Simulation summary

the reaction Ti(N(CH3)2)Cl* → Ti(N(CH3)2)* + Cl* on Al-terminated Al3Ti(110)
functional: harmonic transition-state theory on rev-vdW-DF2
remark: this method missed its lab check on barriers; the program warned about an electronic state
log10 of the forward rate constant in s⁻¹ at 200 °C: 2.7
log10 of the forward rate constant in s⁻¹ at 300 °C: 4.4
log10 of the forward rate constant in s⁻¹ at 400 °C: 5.6
log10 of the site-normalized backward rate constant in s⁻¹ at unit coverages, 300 °C: 12.8

a-SiO2 with a surface OH coverage of 4.1 per nm², reaction O-H* + HfCl4 → O-HfCl3* + HCl at a full inhibitor layer of butyl(dimethylamino)dimethylsilane (bound by SiMe2(nBu)(NMe2) + H* → SiC6H15* + C2H7N; 2.1 per nm²), less one molecule per cell,, 1.45 nm² supercell
functional: r2SCAN+rVV10
remark: one patch of a glass that a learned potential made; the slab has a lower form
reacting H–Cl bond distance at the saddle point: 1.43 Å
reacting Hf–O bond distance at the saddle point: 2.04 Å
reacting O–H bond distance at the saddle point: 1.39 Å
reacting Hf–Cl bond distance at the saddle point: 2.74 Å

(2,4-dimethylpentadienyl)(ethylcyclopentadienyl)ruthenium adsorbed on bare α-MoO3(010), 0.77 intact molecules per nm²
functional: r2SCAN+rVV10
remark: electrons probably enter the slab's conduction band, so it's sensitive to the cell and method
d_min(Ru_ads-O_surf): 2.02 Å
maximum adsorption-induced Ru–C bond length change: 0.113 Å
largest C-C bond length change upon adsorption: -0.038 Å

Si0.5Ge0.5(100)-2×1 surface with one chlorine atom bonded to each end of every dimer, reaction Cl* + Si2H6 → H* + SiH2(SiH3)Cl, 1.22 nm² supercell
functional: optB88-vdW//r2SCAN+rVV10
remark: r2SCAN+rVV10 missed its lab check on barriers; a lower path may exist; one random arrangement of the alloy
ETS relative to the separated reactants: 1.02 eV

hydroxylated β-Ga2O3(010), with 5.8 terminal OH and 5.8 bridging OH per nm², surface O atom (bonded to H and 2 Ga; donating an H bond to O; 1.7 Å below the surface's top heavy atom; one of 8 alike)
functional: PBEsol ΔSCF on r2SCAN+rVV10 geometries
remark: its lab check passed, but had no case like this
O 1s binding energy (referenced to the vacuum level, calibrated to one measured line): 536.85 eV
EB(O 1s) − EB(substrate O 1s): 1.08 eV

pristine (0001) facet of β-phase Si3N4, Cl atom (bonded to Si, and to Si of the surface; Cl-Si 2.28 Å, Cl-surface Si 2.28 Å) of intact adsorbed SiCl4, surface coverage 0.67 nm⁻²
functional: HSE06 ΔSCF on r2SCAN+rVV10 geometries
remark: not checked against measurements; the surface is metastable, as it has a lower form; at best metastable, as a reacted form is lower
Cl 2p3/2 binding energy shift relative to Cl bonded to Si in gas-phase SiCl4: -0.59 eV

amorphous Al2O3 surface at a coverage of 7.2 OH per nm², O atom (bonded to H and C, and to Al of the surface) of intact adsorbed EtOH, surface coverage 0.90 nm⁻²
functional: r2SCAN on r2SCAN+rVV10 geometries
remark: one small patch, and a learned potential made the glass; the surface is metastable, as it has a lower form
Bader atomic charge q(O) in the electronic ground state: -1.29 e
O Bader charge (core-hole state, incl. hole charge): -0.94 e
number of electrons gained by the adsorbate on core-hole formation from Bader analysis, which overestimates the charge transfer: 0.12

the gas-phase dissociation SiMe(NH2) → Si(NH2) + CH3
functional: ωB97M-V//ωB97X-D3(BJ)
remark: not checked against measurements
BDE(0 K): 3.18 eV

melt-quenched amorphous InGaZnO4 (quench rate 270 K/ps), O atom (bonded to 4 Zn; 3.09 Å from the defect) at an O vacancy holding one H (charge +1; as H on metal; the missing O was bonded to 1 In and 2 Zn; nearest metals Zn at 1.8 Å, In at 2.2 Å, Zn at 2.3 Å, In at 2.8 Å and Ga at 3.1 Å)
functional: HSE06 on r2SCAN geometries
remark: such values missed their lab check; a learned potential made the glass; includes a lasting rearrangement of the glass
¹⁷O C_Q: 4.21 MHz

gaseous BMe3(AsH3), name: (arsine)trimethylboron
functional: PBE0-D3(BJ)//ωB97X-D3(BJ)
remark: not checked against measurements
vertical ionization energy: 9.76 eV
IP_ad: 8.75 eV
AEA (anion consists of loosely bound fragments): 0.40 eV
E(neutral) − E(anion) at the optimised anion geometry (weakly bound fragments): 2.30 eV

bulk solid phase of InF3 (R-3c), etch reaction InF3(s) + 2 H2(g) → InH2F(g) + 2 HF(g)
functional: rev-vdW-DF2//r2SCAN+rVV10
remark: only r2SCAN+rVV10 has a lab check's verdict
overall reaction energy, normalised to the number of atoms removed: 3.44 eV

L12 Al3Lu (Pm-3m)
functional: r2SCAN + spin-orbit coupling
remark: not checked against measurements
squared free-carrier (Drude) plasma energy: 38.2 eV²

the reaction Ir(C2H4)2(Cp)* → Ir(cyclo[CCHCHCHCH])(C2H4)2* + H* on Si-terminated IrSi(011) (axes b < a < c)
functional: harmonic transition-state theory on rev-vdW-DF2
remark: this method missed its lab check on barriers
log10 of the site-normalized backward rate constant in s⁻¹ at unit coverages, 300 °C: -4.6
log10 of the reactive sticking probability at 300 °C: -0.5

the gas-phase reaction ZrF4(thf) → ZrF4 + THF, thf: tetrahydrofuran
functional: CCSD(T)//PBE0-D3(BJ)
remark: not checked against measurements
bond dissociation enthalpy (BDE) at 298 K: 98.9 kJ mol⁻¹

perovskite SrHfO3 with 1 Sc and 1 Ta both substituting for Hf per 8 formula units, most favorable arrangement found, cell and ions relaxed, space group P-1, referred to pseudo-cubic axes a ≤ b ≤ c
functional: GGA-PBEsol
remark: the same calculation in r2SCAN+rVV10 missed its lab check
soft-mode frequency ωs in the a direction: 129 1/cm
soft-mode frequency along the b axis: 135 1/cm
c-axis soft-mode frequency: 135 1/cm
fraction of the a-axis ionic permittivity due to the soft mode: 0.21
soft-mode share of the b-axis lattice permittivity: 0.14
c-axis soft-mode contribution normalized to the c-axis ionic dielectric constant: 0.10

bare Si(100), with buckled dimers (p(2×2)), O atom (bonded to H and C, and to Si of the surface) of intact adsorbed MeOH, coverage 0.85 per nm²
functional: r2SCAN ΔSCF on r2SCAN+rVV10 geometries
remark: not checked against measurements
O 1s XPS chemical shift referenced to gaseous methanol (O bonded to H and C): 0.95 eV
initial-state part of the O 1s shift (relative to O bonded to H and C in gaseous MeOH): 3.99 eV
final-state (screening) part of the O 1s shift (relative to O bonded to H and C in gaseous MeOH): -3.04 eV

GaAs, Er_Ga, charge state q = 0
functional: PBEsol (partly with r2SCAN force constants) + T-matrix
remark: not checked against measurements; from a small supercell, whose images affect the defect strongly
ν_res for phonon scattering: 1.2 THz

amorphous Ga-Zn oxide (Ga:Zn = 1:5), Zn atom (bonded to 4 O; 3.38 Å from the defect) at an O vacancy (charge +2; the missing O was bonded to 1 Ga and 2 Zn; nearest metals Zn at 2.0 Å, Ga at 2.0 Å, Zn at 2.5 Å, Zn at 3.2 Å and Ga at 3.2 Å)
functional: r²SCAN
remark: not checked against measurements; a learned potential made the glass; without the cell's charged background, about 0.2 eV higher per unit of positive charge; with the core hole its sign may differ
ΔEB(Zn 1s, initial state) with respect to the pristine-film Zn average: 0.63 eV
Zn 1s binding energy shift without final-state effects, relative to the same atom in the absence of the defect: 0.28 eV

Al(CH3)BrCl* → Al(CH3)Cl* + Br* on Al/Sc-terminated Al3Sc(111)
functional: optB88-vdW//rev-vdW-DF2
remark: this method puts whole depositions too far uphill
reaction energy at infinite separation of the adsorbed species: -0.17 eV

SiHI2(ads) → SiI2(ads) + H(ads) on Si-terminated tetragonal WSi2(112)
functional: rev-vdW-DF2
remark: not checked against measurements; a pose with a barely broken bond is lower
reaction energy at infinite separation of the adsorbed species: -0.42 eV

polar Pca2₁ ZrO2 with cation-site fractions of 6.25% Y and 6.25% Nb, (001) thin film under +2% biaxial strain, one quasirandom Zr28Y2Nb2O64 supercell
functional: HSE06 on r2SCAN+rVV10 geometries
remark: not checked against measurements
calculated band-gap energy (counting any defect levels): 4.71 eV

breakdown of P2 already adsorbed on mixed aluminum/iridium-terminated IrAl(110) into 2 adsorbed phosphorus atoms
functional: RPBE//rev-vdW-DF2
remark: not checked against measurements; an adsorbate's atoms are at most weakly bonded to each other
reaction energy at infinite separation of the adsorbed species: -0.10 eV

isolated Sn atom on suspended pristine single-layer h-BN, adsorbed state, relaxed
functional: r2SCAN+rVV10
Bader charge on the Sn atom: 0.03 e
m_Hirshfeld(Sn): 1.67 Bohr magnetons
total spin magnetic moment: 2 Bohr magnetons
shortest Sn–N interatomic distance: 2.64 Å

homogeneous gas reaction in which Ru(CO)4 oxidatively adds CH3CH2I to afford Ru(C2H5)I(CO)4
functional: ωB97X-D3(BJ)
ΔS_rxn at 298 K and 1 bar: -177.6 J/(mol K)
zero-point vibrational energy contribution to the heat of reaction: 6.5 kJ mol⁻¹

reaction 2 MoOF4(g) + 3/2 CH3OH(g) → Mo(s) + MoO2F2(g) + 3/2 CO(g) + 6 HF(g)
functional: ωB97M-V with measured sublimation enthalpies
remark: this method missed its lab check
enthalpy of reaction at 298 K: 1.82 eV

bare (110) face of NiAl, O atom (bonded to H and O, and to Al of the surface) of intact adsorbed H2O2, surface coverage 1.08 nm⁻²
functional: r2SCAN ΔSCF on r2SCAN+rVV10 geometries
remark: not checked against measurements; at best metastable, as a reacted form is lower
O 1s core-level shift relative to O bonded to H and O in gas-phase H2O2 (adsorbate-free surface's work function added): -2.70 eV
initial-state part of the O 1s shift (relative to O bonded to H and O in gaseous H2O2, after adding the adsorbate-free surface's work function): 2.00 eV
final-state (screening) part of the O 1s shift (relative to O bonded to H and O in gaseous H2O2, after adding the adsorbate-free surface's work function): -4.70 eV

hydroxylated wurtzite ZnO(0001), with 5.6 bridging OH per nm², surface O atom (bonded to 3 Zn, and to In of the adsorbate; 0.1 Å below the adsorbate-free surface's top heavy atom) beside the adsorbed product of the step O-H* + InMe3 → O-InMe2* + CH4, coverage 0.92 per nm²
functional: r2SCAN ΔSCF on r2SCAN+rVV10 geometries
remark: its lab check passed, but had no case like this; the slab has an unscreened polarization field; the slab's own field lowers the top's lines by roughly 0.2 eV against the substrate's; the product may have lower forms
binding energy Eb of the oxygen 1s level with respect to the vacuum level of the surface without adsorbates (calibrated to one measured line): 532.39 eV
EB(O 1s) − EB(substrate O 1s): -0.89 eV
ΔBE_initial(O 1s) vs. substrate peak: -0.75 eV

gaseous Sr(OH)2, name: dihydroxostrontium
functional: ωB97M-V//ωB97X-D3(BJ)
Sr(5s) character of the attached electron's orbital at the anion's equilibrium geometry: 59 %
fraction of the excess-electron orbital not spanned by the occupied free-atom shells at the anion equilibrium geometry: 39 %
RMS radius of the excess-electron orbital in the relaxed anion: 3.7 Å

SiF4 on AlN(0001) where each top Al atom carries either NH2 (three in four) or NH3 (one in four), 1.00 intact molecules per nm²
functional: r2SCAN+rVV10
remark: the slab has an unscreened polarization field
minimum nonbonded Si(ads)···N(surf) distance: 3.18 Å
maximum adsorption-induced Si–F bond length change: 0.005 Å

a-InGaZnO (In:Ga:Zn = 3:1:2), metal with a share of the trapped electrons at an O vacancy (charge 0)
functional: HSE06 on r2SCAN geometries
remark: such values missed their lab check; a learned potential made the glass; some sites include a lasting rearrangement of the glass
site-averaged magnitude of the ⁷¹Ga NMR quadrupolar coupling C_Q (5 such Ga sites): 14.0 MHz
lowest absolute value of e²qQ/h (C_Q) for ⁷¹Ga among 5 such sites occupied by gallium: 9.9 MHz
absolute ⁷¹Ga C_Q (highest of 5 sites where that metal is Ga): 21.2 MHz
standard deviation (1σ) of the magnitude of the ⁷¹Ga quadrupolar coupling constant C_Q over 5 sites where that atom is Ga: 4.6 MHz

vacant O site near the boundary between non-crystalline SiO2 and non-crystalline InGaZnO4, 1.6 Å into the amorphous SiO2 from interface 1, total charge 0, reaction: the O vacancy + H2 → 2 H on its cations
functional: HSE06 + transition-state theory with a kT/h prefactor
remark: one path at one site in one model; the bonds that change differ from those named; may include a change elsewhere in the stack; not checked against measurements
log₁₀ of the forward reaction rate (s⁻¹) including zero-point energy at 125 °C: -11.3
log₁₀ of the forward reaction rate (s⁻¹) including zero-point energy at 400 °C: -1.2
log10 of the ZPE-corrected reverse rate constant in s⁻¹ at 125 °C: -13.9
log10 of the ZPE-corrected reverse rate constant in s⁻¹ at 400 °C: -2.7

process e⁻ + Pd(CO)3 → Pd(CO)2⁻ + CO (DEA, gas phase)
functional: PBE0-D3(BJ)//ωB97X-D3(BJ)
remark: not checked against measurements
thermochemical onset at 0 K: 0.15 eV